DFT results

Compound	System	Method	Remark	Thermochemical threshold energy at 0 K [eV]
electron-impact cracking of GaHI2 gas to GaHI⁺ + I + 2e⁻	-	B2GP-PLYP-D3(BJ)//ωB97X-D3(BJ)	not checked against measurements	10.19
gas-phase dissociative electron attachment e⁻ + HfF3(NMe2) → HfF2(NMe2)⁻ + F	-	ωB97M-V//ωB97X-D3(BJ)	not checked against measurements	6.17
dissociative electron ionisation of isolated As(CF3)3 (products: As(CF3)2, CF3⁺, 2 e⁻)	-	B2GP-PLYP-D3(BJ)//ωB97X-D3(BJ)	not checked against measurements	11.59
gas-phase ion-pair formation e⁻ + InMe2(NHMe) → InMe(NHMe)⁺ + CH3⁻ + e⁻	-	CCSD(T)//ωB97X-D3(BJ)	not checked against measurements	8.86
the gas-phase dissociative ionization e⁻ + Mo(N2) → Mo + N2⁺ + 2 e⁻	-	r²SCAN-D4//ωB97X-D3(BJ)	not checked against measurements	15.58
the gas-phase dissociative ionization e⁻ + CoH2F → CoHF⁺ + H + 2 e⁻	-	r²SCAN-D4//ωB97X-D3(BJ)	not checked against measurements; a ground state's spin is unsure; a species has a lower, rearranged form	11.25
gas-phase dissociative electron attachment e⁻ + Ru(EtCp)Me(CO) → RuMe(CO)⁻ + EtCp	-	ωB97M-V//ωB97X-D3(BJ)	not checked against measurements; a ground state's spin is unsure	2.70
electron-impact ion-pair formation from gas-phase PHF2 giving PF2⁺ and H⁻	-	r²SCAN-D4//ωB97X-D3(BJ)	not checked against measurements	11.35
gas-phase dissociative ionization e⁻ + Hacnac → CH3NHC(CH)CH3 + CH3CO⁺ + 2 e⁻	parent molecule: 4-methylamino-3-penten-2-one	CCSD(T)//ωB97X-D3(BJ)	-	11.49
electron-induced heterolytic cleavage of gas-phase ScF into the Sc cation and the F anion	-	CCSD(T)//ωB97X-D3(BJ)	not checked against measurements	9.49
gas-phase dissociative electron attachment e⁻ + GaH2Me → GaH2⁻ + CH3	-	B2GP-PLYP-D3(BJ)//ωB97X-D3(BJ)	not checked against measurements	2.11
gas-phase dissociative ionization e⁻ + SnHMe → SnMe⁺ + H + 2 e⁻	-	B2GP-PLYP-D3(BJ)//ωB97X-D3(BJ)	not checked against measurements	9.22
the gas-phase ion-pair formation e⁻ + Se(OH)(OiPr) → Se(OH)⁻ + OiPr⁺ (rearranged) + e⁻	-	ωB97M-V//ωB97X-D3(BJ)	not checked against measurements	6.31
gas-phase dissociative electron attachment e⁻ + Si(tBu)F2 → SiF2 + tBu⁻	-	PBE0-D3(BJ)//ωB97X-D3(BJ)	not checked against measurements	1.71
electron-impact ion-pair formation from gas-phase MoCl(CO)5 giving Mo(CO)5⁺ and Cl⁻	-	PBE0-D3(BJ)//ωB97X-D3(BJ)	not checked against measurements	7.35
gas-phase dissociative ionization e⁻ + SbCl2(SMe) → SbCl(SMe) + Cl⁺ + 2 e⁻	-	B2GP-PLYP-D3(BJ)//ωB97X-D3(BJ)	not checked against measurements	16.24